Simulation summary

1. tetragonal zinc(II) fluoride, +2.4% biaxial strain in the (001) plane: DFT-PBE calculated minimum vertical band gap 3.547 eV [experiment: unstrained ZnF2 (P42/mnm): band gap = 7.0 eV]
2. trigonal MoWSeTe2S [P3m1, trigonal], +1% biaxial strain in the (0001) plane: rev-vdW-DF2 unit cell dimension a 3.417 Å, cell length c 13.26 Å, mass density 8.005 g cm⁻³, mean NN distance 2.580 Å, minimum first-shell distance around Se 2.559 Å, longest Se–neighbour distance in the first coordination sphere 2.559 Å
3. β-cobalt monoaluminide, +2% biaxial strain in the (001) plane: DFT-PBEsol density of states within about 0.2 eV of the Fermi energy 0.464 states/eV per atom, ⟨vF⟩ 2.739 10⁵ m/s, strain energy 9.510 meV atom⁻¹, ⟨σ∥⟩ (tension positive) 6.327 GPa
4. BaMnPBi [I4/mmm]: DFT-PBEsol mass density 6.856 g cm⁻³, mean NN distance 2.832 Å, unit cell dimension a 4.284 Å, cell length c 22.82 Å, Bi-site bond length averaged over the 4 nearest neighbours 3.029 Å
5. hcp cobalt metal [P63/mmc, hexagonal], -1.6% biaxial strain in the (0001) plane: DFT-PBEsol unit cell dimension a 2.415 Å, cell length c 4.005 Å, mass density 9.673 g cm⁻³, mean NN distance 2.415 Å, minimum first-shell distance around Co 2.415 Å, longest Co–neighbour distance in the first coordination sphere 2.440 Å [experiment: unstrained Co (α, hcp, P63/mmc): a = 2.502, c = 4.059 Å, density = 8.9 g/cm³ (293 K)]
6. monoclinic Ta2ZrN3 [C2/m, monoclinic], +1.5% uniaxial strain along [001], other dimensions held: DFT-PBE mean NN distance 2.208 Å, minimum first-shell distance around Ta 2.164 Å, longest Ta–neighbour distance in the first coordination sphere 2.257 Å
7. rhombohedral InAlPAs [R3m, rhombohedral], +1.6% biaxial strain in the (11-20) plane: DFT-r2SCAN calculated minimum vertical band gap 1.263 eV
8. tetragonal In3SbP2 [I-4m2, tetragonal], -1.5% biaxial strain in the (110) plane, other dimensions held: PET-OMat-S (machine-learned potential) wavenumber of the lowest-lying optical phonon at the Brillouin zone centre (negative if imaginary) 40.90 cm⁻¹